According to a mean-field microkinetic model on optB88-vdW//rev-vdW-DF2 (worse than guessing on published processes), thermal ALD of TiSi on Si-terminated TiSi(210) (axes b < c < a) from Ti(N(CH3)2)3Cp, then Si3H8 (doses: 10 Pa for 2 s then 100 Pa for 10 s, with 5 s purges) (remark: this model missed its lab check; the model has no sink for the precursor's carbon, so any that stays limits growth; no growth of TiSi, with solid SiC favoured; that may be false, as this functional puts deposition too far uphill) has a net Si growth per cycle (100 °C) of 0.00 atoms/nm², a net Ti growth per cycle (100 °C) of 0.00 atoms/nm², a net Si growth per cycle (200 °C) of 0.00 atoms/nm², a net Ti growth per cycle (200 °C) of 0.00 atoms/nm², a net Si growth per cycle (400 °C) of 0.00 atoms/nm² and a net Ti growth per cycle (400 °C) of 0.00 atoms/nm². At the r2SCAN+rVV10 level, the etch step (*O)2SiF2 + CF3(g) → (*O)SiF2• + *OCF3 (CF3• breaking the Si-O back bond, from the O side; once the site has reacted with 1 HF) on (101) surface of α-cristobalite SiO₂ with 4.9 fluorine atoms per square nanometer (1.63 nm² surface cell) (remark: other bonds change too) shows a zero-point correction to the activation barrier (from the adsorbed state) of -0.05 eV, a zero-point correction to the transition-state energy (relative to the separated reactants) of -0.03 eV and a zero-point correction to the reaction energy (from the separated reactants to the product) of 0.04 eV. At the LAK on r2SCAN geometries level, an O atom (bonded to 2 Ga and 1 Zn; 2.96 Å from the defect) at an O vacancy holding one H (charge -1; as H on metal; the missing O was bonded to 1 Ga and 3 Zn; nearest metals Ga at 1.8 Å, Zn at 2.6 Å, Zn at 2.6 Å, Zn at 2.7 Å and Ga at 2.8 Å) in amorphous Ga-Zn oxide (Ga:Zn = 1:1) (remark: such values missed their lab check; a learned potential made the glass; metals trap two of the electrons; includes a lasting rearrangement of the glass) shows a quadrupole coupling C_Q of ¹⁷O of 5.56 MHz. At the PBEsol ΔSCF on r2SCAN+rVV10 geometries level, an N atom (bonded to 2 C and Sn; one of 2 alike) of intact adsorbed Sn(NMe2)4 on bare W(110) (coverage 0.88 per nm²) (remark: its lab check passed, but had no case like this; at best metastable, as a reacted form is lower) shows a core-level N 1s binding energy (from the Fermi level, calibrated to one measured line) of 397.73 eV. According to transition-state theory on HSE06-D3(BJ)//r2SCAN+rVV10, the etch step (*Ge)SiH2(OH) + HF(g) → *GeH + SiH2F(OH)(g) (HF breaking the last Si-Ge back bond) on Ge(111) surface with each topmost Ge atom bonded to one H atom (1.25 nm² surface cell) (remark: r2SCAN+rVV10 missed its lab check on barriers) has a log10 of the rate of crossing the barrier in s⁻¹ (from the gas at 1 Torr, per free site, 25 °C) of -17.7, a log10 of the rate of crossing the barrier in s⁻¹ (from the gas at 1 Torr, per free site, 250 °C) of -9.1, a log10 of the rate of crossing the barrier in s⁻¹ (from the gas at 1 Torr, per free site, 600 °C) of -4.4, a log10 of the rate constant of crossing the barrier in s⁻¹ (from the adsorbed state, 25 °C) of -14.0, a log10 of the rate constant of crossing the barrier in s⁻¹ (from the adsorbed state, 250 °C) of -2.9 and a log10 of the rate constant of crossing the barrier in s⁻¹ (from the adsorbed state, 600 °C) of 3.0. At the r2SCAN level, an In atom (bonded to 5 O; 2.67 Å from the defect) at interstitial H (charge -1; as a hydroxyl; nearest metals Zn at 2.6 Å, In at 2.7 Å, Ga at 3.4 Å, Ga at 3.5 Å and Zn at 3.6 Å) in low-density amorphous InGaZnO₄ (5.24 g/cm³) (remark: not checked against measurements; a learned potential made the glass; metals trap two of the electrons, and in HSE06 such forms are almost never as stable as charge +1; includes a lasting rearrangement of the glass; without the cell's charged background, about 0.2 eV higher per unit of positive charge; with the core hole its sign may differ) shows an initial-state In 1s binding-energy shift (relative to its element's mean in the defect-free film) of 0.26 eV and an initial-state In 1s binding-energy shift (relative to the same atom without the defect) of 0.13 eV. According to HSE06, Sr on Hf's site next to Ta on Hf's site in monoclinic HfO2 [P21/c] (in its lowest form at each charge) (remark: the supercell may bias an open shell's anisotropy; not checked against measurements) has a transition level above the valence band top at a hydrostatic volume change of -1.5% (-1/-2) of 5.065 eV, a transition level above the valence band top at a hydrostatic volume change of +1.5% (-1/-2) of 4.980 eV, a transition level above the valence band top at -2% biaxial strain in the (001) plane (-1/-2) of 5.201 eV, a transition level above the valence band top at +2% biaxial strain in the (001) plane (-1/-2) of 4.902 eV, a transition level above the valence band top at -1% strain under uniaxial stress along [100] (-1/-2) of 5.062 eV and a transition level above the valence band top at +1% strain under uniaxial stress along [100] (-1/-2) of 4.967 eV. According to DD-PBE0, hydrogen interstitial defect in amorphous In-Si-Zn oxide of metal composition In:Si:Zn = 3:1:2 (site-averaged, EF at the CBM, relative to ½H₂) (remark: a learned potential made the glass; not checked against measurements) has a formation energy (charge +1) of -0.26 eV and a formation energy (charge -1, counting only the hydride at -1) of 0.50 eV. According to r2SCAN on HSE06 geometries, the Ti(Hf) defect in HfSiO₄ [I4₁/amd, #141] (charge +1, spin 1/2, about C1 symmetry, nucleus: O with 1 Si at 1.61 Å, 1 Hf at 2.21 Å and 1 Ti at 2.23 Å, 2.5 Å from the atom with the most spin) has a quadrupole coupling eQVzz/h of ¹⁷O of 4.20 MHz and a net spin on the atom (in its Voronoi cell) of 0.057 electrons. At the r2SCAN on r2SCAN+rVV10 geometries level, a Sb atom (in C4H12N2Sb; bonded to 2 N, and to N of the surface) of the adsorbed product of the step N-H* + Sb(NMe2)3 → N-Sb(NMe2)2* + HNMe2 on (0001) surface of β-Si₃N₄ with NH₂ and NH coverages of 6.0 and 6.0 nm⁻² (coverage 0.67 × 10¹⁴ cm⁻²) (remark: the product may have lower forms) shows a Bader charge of Sb (ground state) of 1.58 e. At the PBEsol level, intragranular diffusion of Pt in bulk Ir (remark: the same calculation in r2SCAN missed its lab check) shows an activation energy including any defect formation of 4.53 eV. According to PBE0-D3(BJ) on r2SCAN+rVV10 geometries, one H2 molecule in amorphous GeSe2 (at one cell's lowest site, centred 3.4 Å from the nearest atom of the undisturbed glass, closest contact H to Se 3.24 Å) (remark: not checked against measurements; a learned potential made the glass) has a solution energy (from the free gas, negative if bound) of -0.15 eV. At the optB86b-vdW on r2SCAN geometries level, the Ta(Ni) defect in NiSi₂ [Fm3̄m, #225] (chemical potentials bounded by the elemental phases or spontaneous vacancy formation, competing compounds not considered) (remark: not checked against measurements) shows a solution energy (Ni-rich, Ta from bulk Ta) of 2.73 eV and a solution energy (Si-rich, Ta from bulk Ta) of 1.75 eV. According to rev-vdW-DF2, interstitial B in the subsurface of Al/Rh-terminated RhAl(110) (B: 1.3 at./nm², strongest-binding site 2.15–4.3 Å deep) has a height of B above the clean surface's top atoms of -3.16 Å, a distance from B to the nearest Al of 2.02 Å, a distance from B to the nearest Rh of 2.06 Å and a Bader charge of B of -0.73 e. At the LAK on r2SCAN geometries level, a Ga atom (bonded to 4 O; 3.41 Å from the defect) at an O vacancy (charge +2; the missing O was bonded to 2 Ga and 1 Zn; nearest metals Ga at 1.8 Å, Zn at 2.3 Å, Ga at 2.4 Å, Ga at 3.1 Å and Ga at 3.1 Å) in gallium zinc oxide (amorphous, 2 Ga per 1 Zn) (remark: such values missed their lab check; a learned potential made the glass) shows a quadrupole coupling C_Q of ⁷¹Ga of -20.9 MHz. According to RPBE, diffusion of the pair of substitutional Pd and a vacancy on Ni sites along the Σ3 (111)[1-10] symmetric tilt grain boundary in CsCl-type NiAl (remark: not checked against measurements; a lower path may exist) has a migration barrier (along [1-10]) of 2.34 eV, a migration barrier (along [11-2]) of 2.34 eV, a migration barrier in the easiest direction minus the bulk's of 0.01 eV and a migration barrier in the easiest direction minus the bulk's, plus the segregation energy of -0.38 eV.